Computed values

| Compound | Symmetry | Case | Method | Remark | Number of unpaired electrons in the +4 charge state | Number of unpaired electrons in the +3 charge state |
|---|---|---|---|---|---|---|
| ZnInGaO$_4$ | R3m, no. 160 | tantalum interstitial | r2SCAN | the spin is unsure; a lower state may be missing | 1 | 0.0 |